Computed values

Crystal  Space group  System  Functional  Result
TaSn₂Se₄Te₂  C2/m  ε_biax = +1% in the (001) plane  r²SCAN+D3(BJ)  near-Fermi-level density of states (DOS, window half-width ≈ 0.2 eV) 0.309 states/eV per atom
NbGa  Cmcm  -  PBEsol  heat of formation -0.4 eV/atom
Ga₂Pt₂SrBa  P3̄m1  -  SCAN+rVV10  near-Fermi-level density of states (DOS, window half-width ≈ 0.2 eV) 0.552 states/eV per atom
LuY4  I4/m  -  rev-vdW-DF2  near-Fermi-level density of states (DOS, window half-width ≈ 0.2 eV) 1.471 states/eV per atom